Compound	Space group	System	Method	Remark	Result
Al2GeSe	I-42d	+1% biaxial strain in the (001) plane	LDA	-	strain energy 1.274 meV atom⁻¹; average in-plane stress (tensile positive) 0.903 GPa
AuKSe₂O₈	P1̄, No. 2	-	PBEsol	-	wavenumber of the lowest-lying optical phonon at the Brillouin zone centre (negative if imaginary) 53.99 cm-1; relative permittivity ε_r (electronic contribution, averaged over directions) 2.979; long-wavelength index of refraction (isotropic average) 1.726
MnFr₂I₂Cl₄	I4/mmm, No. 139	(001) biaxial strain, ε = +1%	optB88-vdW+U	-	largest local magnetic moment (spin contribution) 3.892 μB
La₂Cd	Cmcm, No. 63	-	r²SCAN	-	E_form -0.26 eV per atom
InB₃N₂Sb₂	P4̄m2, No. 115	-	MS0	-	E_form 0.61 eV per atom
VMoTa₂C₄	Pmm2, No. 25	-	SevenNet-l3i5 (machine-learned potential)	-	wavenumber of the lowest-lying optical phonon at the Brillouin zone centre (negative if imaginary) 106.3 cm-1
Ni₂AlMo₃	P3m1, No. 156	-	PBEsol+SOC	-	DOS near E_F (about ±0.2 eV) 0.977 states/eV per atom
W₃Ti	P2/m, No. 10	-	PBEsol	-	average volume per atom 15.6 Å3/atom
BeZn4SSe4	R3m	on the lattice of BeCd4SSe4	DD-r2SCANH	-	theoretical E_g 2.27 eV
Ba2MgZnGe2	P-4m2	-	SevenNet-l3i5 (machine-learned potential)	-	average volume per atom 28.5 Å3/atom
Cd2SPo	I-42d	-	PET-MAD-S 1.6 (machine-learned potential)	-	average volume per atom 31.1 Å3/atom
MgAs2	I4122	at 2 GPa	PET-MAD-S 1.6 (machine-learned potential)	-	average κ_L at room temperature 5.801 W/(m K); lattice contribution to the thermal conductivity normal to the c axis at room temperature 5.018 W/(m K); lattice thermal conductivity parallel to c (300 K) 7.367 W/(m K); Tr(κ_L)/3 at room temperature with zero isotopic mass variance 5.842 W/(m K)
CaSrSe₆	P4̄, No. 81	-	r²SCAN	-	average volume per atom 25.2 Å3/atom
CaSrBaTeO₆	Cm, No. 8	-	PBEsol	without LO-TO splitting	top zone-centre optical mode 718 cm-1
LaCd2	Fd-3m	-	PET-OMat-S (machine-learned potential)	-	average volume per atom 26.6 Å3/atom
ZnAu₂SiTe₄	I4̄2m, No. 121	-	PET-OMat-S (machine-learned potential)	-	average volume per atom 30.3 Å3/atom